Calculated properties

* amorphous In-Ga oxide (In:Ga = 2:1), O atom (neighbours Ga at 2.00 Å (which has 5 O), In at 2.03 Å (5 O), In at 2.22 Å (6 O); 2.71 Å from the defect) at an O vacancy (charge 0; the missing O was bonded to 2 In and 1 Ga; nearest metals In at 1.7 Å, Ga at 1.9 Å, In at 2.4 Å, In at 3.4 Å and In at 3.4 Å): r2SCAN with half a core hole (remark: such values missed their lab check; a learned potential made the glass; it may ionize in a larger cell) oxygen K-edge absorption threshold shift ΔE relative to the same atom in the absence of the defect -0.72 eV, change in oxygen K-edge X-ray absorption centroid energy from that of the same atom without the defect -0.28 eV
* low-density non-crystalline InGaZnO₄ (mass density 4.75 g/cm³), O atom (of a hydroxyl; neighbours Ga at 1.96 Å (which has 4 O), In at 2.20 Å (6 O), In at 2.49 Å (6 O); H at 0.982 Å; 0.98 Å from the defect) at interstitial H (charge +1; as a hydroxyl; nearest metals Zn at 2.4 Å, Ga at 2.5 Å, Ga at 2.6 Å, In at 2.8 Å and In at 3.0 Å): r2SCAN with a full core hole (remark: such values missed their lab check; a learned potential made the glass; includes a lasting rearrangement of the glass) oxygen K-edge absorption threshold shift ΔE relative to the same atom in the absence of the defect 2.01 eV, change in oxygen K-edge X-ray absorption centroid energy from that of the same atom without the defect 1.29 eV